Simulation summary

* zinc-blende CdTe (space group F-43m), substitutional W impurity at the Cd site, lowest-energy configuration for each charge state: DFT-HSE06 (remark: not checked against measurements) change in formation energy at a hydrostatic volume change of -1.5% (charge +2, Fermi level at the valence band top) 28 meV, change in formation energy at a hydrostatic volume change of +1.5% (charge +2, Fermi level at the valence band top) -29 meV, change in formation energy at -2% biaxial strain in the (001) plane in the most favourable orientation (charge +2, Fermi level at the valence band top) 131 meV, change in formation energy at +2% biaxial strain in the (001) plane in the most favourable orientation (charge +2, Fermi level at the valence band top) 151 meV, change in formation energy at -1% strain under uniaxial stress along [110] in the most favourable orientation (charge +2, Fermi level at the valence band top) 85 meV, change in formation energy at +1% strain under uniaxial stress along [110] in the most favourable orientation (charge +2, Fermi level at the valence band top) 40 meV